Compound  Case  Method  Remark  Initial-state contribution to the Ga 1s binding energy shift from the average over Ga atoms in the defect-free film [eV]  Initial-state contribution to the Ga 1s binding energy shift, referenced to the same atom with no defect present [eV]
amorphous oxide of In and Ga in the atomic ratio 1:5  Ga atom (with a share of the trapped electrons; neighbours O at 1.90, 1.91 and 1.95 Å; nearest metal Ga at 2.50 Å; 1.36 Å from the defect) at an O vacancy (charge 0; the missing O was bonded to 3 Ga; nearest metals Ga at 1.4 Å, Ga at 1.8 Å, Ga at 2.2 Å, Ga at 3.4 Å and Ga at 3.4 Å)  r2SCAN  not checked against measurements; a learned potential made the glass; with the core hole its sign may differ  -0.03  0.04
amorphous In-Ga-Zn-O (In:Ga:Zn = 2:3:1)  Ga atom (bonded to 4 O; 3.96 Å from the defect) at an O vacancy holding one H (charge -1; as H on metal; the missing O was bonded to 3 In and 1 Ga; nearest metals Ga at 2.0 Å, In at 2.3 Å, In at 2.3 Å, In at 2.4 Å and Ga at 2.8 Å)  r2SCAN  not checked against measurements; a learned potential made the glass; it may ionize in a larger cell; metals trap two of the electrons, and in HSE06 such forms are almost never as stable as charge +1; includes a lasting rearrangement of the glass; without the cell's charged background, about 0.2 eV higher per unit of positive charge; with the core hole its sign may differ  -0.05  -0.13
amorphous oxide of Ga and Zn in the atomic ratio 5:1  Ga atom (bonded to 5 O; 2.66 Å from the defect) at interstitial H (charge +1; as a hydroxyl; nearest metals Ga at 2.3 Å, Ga at 2.4 Å, Ga at 2.7 Å, Ga at 2.9 Å and Ga at 3.1 Å)  r2SCAN  not checked against measurements; a learned potential made the glass; without the cell's charged background, about 0.2 eV higher per unit of positive charge; with the core hole its sign may differ  0.17  0.14
am-Ga2O3  Ga atom (bonded to 4 O; 3.52 Å from the defect) at an O vacancy with one H 2.9 Å away (charge -1; as H on metal; the missing O was bonded to 3 Ga; the metals nearest to the vacant site are Ga at 1.3 Å, Ga at 1.6 Å, Ga at 2.6 Å, Ga at 3.5 Å and Ga at 3.5 Å)  r2SCAN  not checked against measurements; a learned potential made the glass; metals trap two of the electrons; without the cell's charged background, about 0.2 eV higher per unit of positive charge; with the core hole its sign may differ  0.27  0.02